Simulation summary

[PBEsol] tetragonal NbVRu₂ [P4/mmm]: volume = 14 Å³/atom
[r2SCAN+rVV10] tetragonal Sc₃Pd₂Ni [P4/mmm]: volume = 17 Å³/atom
[PBEsol] orthorhombic Ca₂Pt₅AuAl₄ [Cmmm], +0.75% uniaxial strain along [001]: volume = 18 Å³/atom
[MACE-MPA-0 (machine-learned potential)] tetragonal Sb₂Al₃P₅ [I4̄m2], at 3 GPa: volume = 23 Å³/atom